Calculated properties

Compound, System, Functional, Remark, Si incorporation energy with uptake of α-cristobalite SiO2 and release of monoclinic HfO₂ [eV per Si]
unsupported (111) nanosheet comprising 6 cationic layers of orthorhombic Pca21-Hf₀.₅Zr₀.₅O₂, "polar axis c, Hf and Zr in alternate planes, with 1 × (OH⁻ added on the positive face and H⁺ added on the negative face), doped with 1 Si for Hf per 45 Å² cell, dopants in the outermost cation layer at the polarization's negative face", r2SCAN on r2SCAN+rVV10 geometries, not checked against measurements; includes a lasting rearrangement of the host, 0.781
a free-standing (111) film of 6 cation layers cut from polar orthorhombic (Pca21) HfO2, "polar axis c, with 1 × (OH⁻ added on the positive face and H⁺ added on the negative face), doped with 1 Si for Hf per 45 Å² cell, dopants in the outermost cation layer at the polarization's positive face", one-shot HSE06 on r2SCAN+rVV10 orbitals and geometries, not checked against measurements, 0.967